monoclinic P21/c Hf0.5Zr0.5O2 (001) sandwiched between N-terminated TiN(111) electrodes under short-circuit conditions, 8 cation planes thick, ordered alloy, clamped to the polar phase's lattice, twofold axis a along the polar phase's long axis, rock-salt TiN strained to fit the film, abrupt single-domain model, at the wider of its two interfaces; r²SCAN+rVV10 (remark: not checked against measurements; an electrode reconstructed; the film reconstructed here); density of atomic contacts across the interface between film-side O and electrode-side Ti 2.5 per nm²; length of the shortest contact between oxygen in the film and titanium in the electrode 1.77 Å; avg. contact length, film O to electrode Ti 1.86 Å; density of atomic contacts across the interface between film-side Hf and electrode-side N 3.8 per nm²; length of the shortest contact between hafnium in the film and nitrogen in the electrode 2.14 Å; avg. contact length, film Hf to electrode N 2.27 Å
(001)-oriented polar orthorhombic ZrO2 (space group Pca2_1) between short-circuited carbon-terminated TiC(111) electrodes, 8 cation planes thick, rock-salt TiC strained to fit the film, single domain, polarization counted from cubic fluorite, polarity named as it started, at the interface that the polarization points toward; r²SCAN+rVV10 (remark: not checked against measurements; the film didn't stay uniform, so its phase and any polarization are only the starting ones; an electrode reconstructed; an interface reacted; the film reconstructed here); density of atomic contacts across the interface between film-side O and electrode-side Ti 11.3 per nm²; length of the shortest contact between oxygen in the film and titanium in the electrode 2.00 Å; avg. contact length, film O to electrode Ti 2.11 Å; density of atomic contacts across the interface between film-side Zr and electrode-side C 26.3 per nm²; length of the shortest contact between zirconium in the film and carbon in the electrode 2.24 Å; avg. contact length, film Zr to electrode C 2.54 Å